DFT results

formula & symmetry & case & functional & remark & result \\
\hline
Si & Fd-3m & interstitial La at the 90° Shockley partial, Burgers vector 1/6⟨112⟩, line along ⟨110⟩, glide plane (111), core structure: glide set, with the double-period reconstruction, one defect per 15.4 Å of line & HSE06 on r2SCAN geometries & the same calculation in r2SCAN missed its lab check & binding energy to the dislocation (positive if they attract, charge +1) 2.83 eV \\
C1 Si1 & #186 & S substituting for C at the 30° C-core basal Shockley partial, 4H polytype, Burgers vector 1/3⟨1-100⟩, line along ⟨11-20⟩, glide plane (0001), core structure: glide set, with its core atoms paired along the line, one defect per 12.3 Å of line & DFT (r2SCAN) & this method missed its lab check in Si & binding energy to the dislocation (positive if they attract, Fermi level 0.44 eV above the valence band) 1.02 eV; binding energy to the dislocation (positive if they attract, Fermi level 1.85 eV above the valence band) 3.34 eV \\
Ru & #194 & In substituting for Ru at the basal ⟨a⟩ edge dislocation, Burgers vector b = 1/3⟨11-20⟩, dislocation line ∥ ⟨1-100⟩, glide plane (0001), defect spacing along the line 9.3 Å & r2SCAN on PBEsol geometries & this method missed its lab check in other metals & binding energy to the dislocation (positive if they attract) 2.09 eV \\
Al & Fm-3m & P on Al's site at the 1/2⟨110⟩ 60° dislocation, Burgers vector 1/2⟨110⟩, line along ⟨110⟩, glide plane (111), one defect per 8.5 Å of line & RPBE on PBEsol geometries & the same calculation in r2SCAN missed its lab check & binding energy to the dislocation (positive if they attract) 0.34 eV \\
GaN & P63mc & Sn on Ga's site at the threading edge (a-type) dislocation, Burgers vector 1/3⟨11-20⟩, line along [0001], glide plane (1-100), core structure: 5/7 ring, one defect per 10.4 Å of line & dielectric-dependent r2SCAN hybrid on r2SCAN geometries & the same calculation in r2SCAN missed its lab check in Si & binding energy to the dislocation (positive if they attract, charge +1) 0.61 eV \\
gallium arsenide GaAs & #216 & Zn interstitial at the As-core 30° Shockley partial dislocation, Burgers vector 1/6⟨112⟩, line along ⟨110⟩, glide plane (111), core structure: glide set, with its core atoms paired along the line, one defect per 16.0 Å of line & DFT (r2SCAN) & this method missed its lab check in Si & binding energy to the dislocation (positive if they attract, Fermi level at mid-gap, charge 0 at the core and +2 in the bulk) 2.17 eV; binding energy to the dislocation (positive if they attract, charge 0) 2.31 eV \\
ZnO & P63mc & In on Zn's site at the threading mixed (a+c) dislocation, Burgers vector 1/3⟨11-23⟩, line along [0001], glide plane (1-100), lowest core structure found, one defect per 10.4 Å of line & HSE06 on r2SCAN geometries & the same calculation in r2SCAN missed its lab check in Si; may not be converged with the cell's size & binding energy to the dislocation (positive if they attract, Fermi level 0.14 eV above the valence band) 0.73 eV; binding energy to the dislocation (positive if they attract, Fermi level 2.45 eV above the valence band) 0.73 eV \\
AlN & P63mc & Ga on Al's site at the threading screw (c-type) dislocation, Burgers vector [0001], line along [0001], lowest core structure found, one defect per 10.0 Å of line & HSE06 on r2SCAN geometries & the same calculation in r2SCAN missed its lab check in Si & binding energy to the dislocation (positive if they attract, Fermi level 1.8 eV above the valence band) 0.27 eV; binding energy to the dislocation (positive if they attract, Fermi level 3.94 eV above the valence band) 0.74 eV \\
Ir & #225 & substitutional Cr (Ir site) at the 1/2⟨110⟩ dislocation of edge character, b = 1/2⟨110⟩, ξ ∥ ⟨112⟩, (111) glide plane, defect repeated periodically every 9.4 Å along the line & DFT (PBEsol) & the same calculation in r2SCAN missed its lab check in other metals & binding energy to the dislocation (positive if they attract) 0.29 eV \\
Mo & Im-3m & Zn on Mo's site at the 1/2⟨111⟩ 71° mixed dislocation, Burgers vector 1/2⟨111⟩, line along ⟨111⟩, glide plane (110), one defect per 8.1 Å of line & RPBE on PBEsol geometries & the same calculation in r2SCAN missed its lab check in other metals & binding energy to the dislocation (positive if they attract) 0.61 eV \\
Rh & #225 & substitutional Nb (Rh site) at the 1/2⟨110⟩ dislocation of edge character, b = 1/2⟨110⟩, ξ ∥ ⟨112⟩, (111) glide plane, defect repeated periodically every 9.3 Å along the line & RPBE on PBEsol geometries & the same calculation in r2SCAN missed its lab check in other metals & binding energy to the dislocation (positive if they attract) 0.38 eV \\
Cu & #225 & H interstitial at the 1/2⟨110⟩ edge dislocation, b = 1/2⟨110⟩, ξ ∥ ⟨112⟩, (111) glide plane, defect repeated periodically every 8.7 Å along the line & RPBE on PBEsol geometries & the same calculation in r2SCAN missed its lab check & binding energy to the dislocation (positive if they attract) 0.10 eV \\
Ge & #227 & hydrogen interstitial at the 90° Shockley partial, Burgers vector 1/6⟨112⟩, line along ⟨110⟩, glide plane (111), core structure: glide set, with the double-period reconstruction, one defect per 16.1 Å of line & HSE06 on r2SCAN geometries & the same calculation in r2SCAN missed its lab check in Si; an electronic state is unsure & binding energy to the dislocation (positive if they attract, Fermi level at mid-gap, charge -1 at the core and +1 in the bulk) 0.59 eV; binding energy to the dislocation (positive if they attract, charge +1) 0.45 eV; binding energy to the dislocation (positive if they attract, charge -1) 0.76 eV \\
W & Im-3m & Os on W's site at the 1/2⟨111⟩ edge dislocation, Burgers vector 1/2⟨111⟩, line along ⟨112⟩, glide plane (110), one defect per 7.7 Å of line & RPBE on PBEsol geometries & the same calculation in r2SCAN missed its lab check & binding energy to the dislocation (positive if they attract) 1.10 eV \\
Ti & #194 & substitutional Zn on the Ti site at a prismatic ⟨a⟩ edge dislocation, b = 1/3⟨11-20⟩, line direction [0001], slip plane (1-100), one defect per 9.2 Å of dislocation line & DFT (PBEsol) & the same calculation in r2SCAN missed its lab check in other metals & binding energy to the dislocation (positive if they attract) 0.34 eV \\
Ta & #229 & substitutional Ti (Ta site) at the 1/2⟨111⟩ dislocation of edge character, b = 1/2⟨111⟩, ξ ∥ ⟨112⟩, (110) glide plane, defect repeated periodically every 8.0 Å along the line & RPBE on PBEsol geometries & the same calculation in r2SCAN missed its lab check & binding energy to the dislocation (positive if they attract) 0.28 eV \\
Ni & #225 & substitutional Mn (Ni site) at the 1/2⟨110⟩ dislocation of edge character, b = 1/2⟨110⟩, ξ ∥ ⟨112⟩, (111) glide plane, defect repeated periodically every 8.7 Å along the line & RPBE & the same calculation in r2SCAN missed its lab check & binding energy to the dislocation (positive if they attract) 0.16 eV \\